Calculated properties

We ran r2SCAN meta-GGA on Li2TiN2 [Pmma, No. 51] and found that its theoretical band gap is 1.9 eV.
When Re4Pt5Pb [Cmmm, No. 65] is calculated with DFT (PBE), the theoretical band gap is 0.0 eV.
When PrPd7B [P4/nmm, No. 129] is calculated with r²SCAN+rVV10 (remark: 4f levels left out), the theoretical band gap is 0.0 eV.
When AgNbF7 [P1, No. 1] is calculated with r2SCAN meta-GGA, the theoretical band gap is 1.2 eV.